Calculated properties

Q: What does r2SCAN give for Sr2LaTaO6 (space group R-3)?
A: The bulk modulus is 130 GPa.

Q: What does PBEsol give for CsHF2 (space group P63/mmc)?
A: The bulk modulus is 17 GPa.

Q: What does CHGNet 0.3.0 (machine-learned potential) give for CoIn2SiO6 (space group R3)?
A: The bulk modulus is 105 GPa.

Task: estimate the PET-OMat-S (machine-learned potential) result for B19 WIr.
Answer: bulk modulus 314 GPa

Task: estimate the EAM (force field) result for WPt4Cu3 (space group I4/mmm).
Answer: bulk modulus 206 GPa

Task: estimate the PET-OMat-S (machine-learned potential) result for Ca4CdSn2 (space group R-3m).
Answer: bulk modulus 32 GPa

Q: What does SevenNet-0 (machine-learned potential) give for Ca3CoC4 (space group C2/m) (remark: doubtful: it relaxed to a cell whose proportions differ from the given one's by over 8%)?
A: The bulk modulus is 63 GPa.

Q: What does HSE06 give for YPdAl5 (space group P4/mmm)?
A: The bulk modulus is 95 GPa.

Q: What does rigid-ion Morse (force field) give for Ba6TiO8 (space group Fm-3m)?
A: The bulk modulus is 60 GPa.

Task: estimate the EAM (force field) result for Al2AgCu4 (space group R3m).
Answer: bulk modulus 105 GPa

Measurements on PbZrO3 (Pbam) find a bulk modulus of 102 GPa.
Task: estimate the r2SCAN result for lead zirconium oxide (PbZrO3) (space group R-3).
Answer: bulk modulus 38 GPa

Task: estimate the r2SCAN result for MnSnF6 (space group P-1).
Answer: bulk modulus 15 GPa

Task: estimate the PBEsol result for LuFeSi (space group I4/mmm).
Answer: bulk modulus 112 GPa

Q: What does PBEsol give for L12 TiPd3 (space group Pm-3m)?
A: The bulk modulus is 208 GPa.

Q: What does SevenNet-0 (machine-learned potential) give for Sc2InSbO6 (space group R3) (on the lattice of Sc2BiSbO6)?
A: The bulk modulus is 42 GPa.

Task: estimate the r2SCAN result for RuCuP (space group F-43m).
Answer: bulk modulus 204 GPa

Task: estimate the PET-OMAD-S (machine-learned potential) result for Cs2Se5 (space group C2/m).
Answer: bulk modulus 12 GPa

Q: What does MACE-MPA-0 (machine-learned potential) give for Bi3AlO (space group Pm-3m)?
A: The bulk modulus is 73 GPa.

Task: estimate the PBEsol result for HgCd2S2Se (space group P3m1).
Answer: bulk modulus 58 GPa

Q: What does PBEsol give for PtAuSn6 (space group R-3)?
A: The bulk modulus is 69 GPa.

Q: What does PBEsol give for CsRbLa2O4 (space group P-6m2)?
A: The bulk modulus is 71 GPa.

Q: What does MACE-MPA-0 (machine-learned potential) give for HfNbAg (space group I4mm) (on the lattice of HfZrAg)?
A: The bulk modulus is 75 GPa.

Task: estimate the GFN1-xTB (tight binding) result for Ga4AlP3As2 (space group Imm2).
Answer: bulk modulus 65 GPa

Q: What does PBEsol give for CdZn3Se3Te (space group R3m)?
A: The bulk modulus is 57 GPa.